DFT results

Q: What does PBEsol + dilute-defect thermodynamics with r2SCAN vibrations give for a native Lu interstitial (Lu_i) in LuSi (space group Cmcm) (most favourable hollow-site position identified, excluding dumbbell configurations) (remark: not checked against measurements)?
A: The base-10 logarithm of the equilibrium number of defects per lattice site at 400 °C in the stoichiometric compound is -44.9, the log₁₀ of the thermal-equilibrium defect concentration per lattice site at 400 °C for an 0.2 at.% Lu excess is -31.0 and the log₁₀ of the thermal-equilibrium defect concentration per lattice site at 400 °C for an 0.2 at.% Si excess is -52.2.